Compound  Symmetry  System  Functional  Result  experiment
TiTaMoIr  -  (110)-oriented slab, ≈9 Å thick, Ir → Rh substitution at the outermost Ir sites  HSE06  density of states within about 0.2 eV of the Fermi level 0.480 states/eV per atom  -
beta-HgS  F-43m  -  r²SCAN  lattice constant a 5.938 Å  a = 5.852 Å (β)
SrNiCuZn  R3m  Cd substitutional on Zn (Cd_{Zn}), on 1 of 8 sublattice sites  HSE06  density of states within about 0.4 eV of the Fermi level 0.378 states/eV per atom  -
Cs2TlTiCl6  Fm-3m  Ru substitutional on Ti (Ru_{Ti}), on 1 of 4 sublattice sites  PBEsol  largest spin moment on one atom 0.619 μB  -
Ca2MgTl4Al2  C2/m  -  MACE-MPA-0 (machine-learned potential)  shear modulus (Hill average) 11.11 GPa; Young's modulus (Hill average) 29.96 GPa; highest zone-centre vibration of the computed cell 197.9 cm⁻¹; Poisson's ratio (Hill average) 0.348; longitudinal speed of sound in a polycrystal 2.639 km/s; transverse speed of sound in a polycrystal 1.275 km/s  -
AuCoF6  -  Rh substitutional on Co (Rh_{Co}) in a sheet, on 1 of 4 sublattice sites  PBEsol  ionization energy 7.63 eV  -
ZrTiSn2Se8  P3m1  Pb substitutional on Sn (Pb_{Sn}) (site 2 of 2), on 1 of 6 sublattice sites  r2SCAN+D3(BJ)  substitution energy 1.09 eV  -
Ti4CoCu3  P4mm  Ag substitutional on Cu (Ag_{Cu}) (next to 2 Co, 6 Cu and 6 Ti), on 1 of 12 sublattice sites  PET-OMAD-S (machine-learned potential)  substitution energy 0.48 eV  -